Simulation summary

compound & space group & system & functional & remark & result \\
\hline
Si4O5N2 on Si(001) & - & Si atom (bonded to 1 F at 1.62 Å, 1 O at 1.62 Å and 2 Si at 2.32 to 2.35 Å; bonded to the added F; 1.1 Å into the Si from the interface) at a regular Si-Si bond with added F (charge 0; spin moment 1 μB; 0.9 Å into the Si from the interface) in a stack & r2SCAN ΔSCF on HSE06 geometries & atoms' shifts narrowly missed their lab check; one small model of the interface; the mean of any spin-split line; a bond of the stack has broken; the frozen core made Si's shifts 12% too large in test molecules & Si 2p CLS vs. the average BE inside defect-free Si 1.95 eV \\
4H-SiC & No. 186 & C_Si-C_Si pair, 4H polytype, charge +2, on the Si site with 4 C at 1.88 to 1.89 Å, atom: Si with 4 C at 1.86 to 1.96 Å, 2.9 Å from the defect & HSE06 ΔSCF on r2SCAN geometries & such values missed their lab check; the frozen core may make Si's shifts 10 to 20% too large & Si 2p core-level shift relative to the same site in the perfect crystal 0.89 eV; Si 2p core-level shift with respect to the site-averaged pristine bulk value 0.87 eV \\
SiO2 on Si(110) & - & Si atom (bonded to 1 O at 1.66 Å and 3 Si at 2.32 to 2.35 Å; 4.3 Å from the defect's centre; 1.1 Å into the Si from the interface) at interstitial H (charge -1; 2.6 Å into the Si from the interface) in a stack & HSE06 ΔSCF & atoms' shifts narrowly missed their lab check; one small model of the interface; the frozen core made Si's shifts 12% too large in test molecules & XPS binding-energy shift of Si 2p from the same atom's defect-free value -0.47 eV \\
SiO₂ on the {0001} faces of 4H-SiC & - & Si atom (bonded to 4 C at 1.79 to 1.90 Å; bonded to the added C; 5.8 Å into the 4H-SiC from the interface at the Si face (0001) of 4H-SiC) at interstitial C (charge 0; spin moment 2 μB; 6.8 Å into the 4H-SiC from the interface at the Si face (0001) of 4H-SiC) in a stack & HSE06 ΔSCF & atoms' shifts narrowly missed their lab check; one small model of the interface; the mean of any spin-split line; the frozen core made Si's shifts 12% too large in test molecules & XPS binding-energy shift of Si 2p from the same atom's defect-free value -0.25 eV \\
SiO₂ film on the GaN(11̄00) substrate & - & Si atom (bonded to 4 O at 1.57 to 1.82 Å; 2.7 Å from the defect's centre; 5.3 Å into the amorphous SiO2 from the interface) at an O vacancy (charge +2; 4.3 Å into the amorphous SiO2 from the interface) in a stack & r2SCAN ΔSCF on HSE06 geometries & atoms' shifts narrowly missed their lab check; one small model of the interface; the frozen core made Si's shifts 12% too large in test molecules; not converged with the cell's size & Si 2p chemical shift from the average binding energy in the bulk-like region of the amorphous SiO₂ in the absence of the defect 2.12 eV \\
SiO₂/Si₃N₄ & - & Si atom (bonded to 1 O at 1.79 Å and 4 N at 1.79 to 2.00 Å; bonded to the added O; 3.2 Å into the amorphous Si3N4 from the interface) at interstitial O (charge -2; 2.6 Å into the amorphous Si3N4 from the interface) in a stack & r2SCAN ΔSCF on HSE06 geometries & atoms' shifts narrowly missed their lab check; one small model of the interface; the frozen core made Si's shifts 12% too large in test molecules & Si 2p chemical shift from the average binding energy in the bulk-like region of the amorphous Si₃N₄ in the absence of the defect -0.62 eV \\
Si₃N₄ on (001)-oriented Si & - & Si atom (bonded to 1 H at 1.56 Å and 3 Si at 2.30 to 2.37 Å; bonded to the added H; 2.7 Å into the Si from the interface) at interstitial H (charge +1; 2.2 Å into the Si from the interface) in a stack & r2SCAN ΔSCF on HSE06 geometries & atoms' shifts narrowly missed their lab check; one small model of the interface; the frozen core made Si's shifts 12% too large in test molecules & Si 2p CLS vs. the average BE inside defect-free Si 0.67 eV \\
Si₃N₄/Al₀.₂₅Ga₀.₇₅N structure with polar interfaces & - & Si atom (bonded to 4 N at 1.70 to 1.78 Å; 3.4 Å from the defect's centre; 3.2 Å into the amorphous Si3N4 from the interface at the N face (000-1) of Al0.25Ga0.75N) at an N vacancy (charge +1; 4.0 Å into the amorphous Si3N4 from the interface at the N face (000-1) of Al0.25Ga0.75N) in a stack & HSE06 ΔSCF & atoms' shifts narrowly missed their lab check; one small model of the interface; the frozen core made Si's shifts 12% too large in test molecules & XPS binding-energy shift of Si 2p from the same atom's defect-free value 1.06 eV \\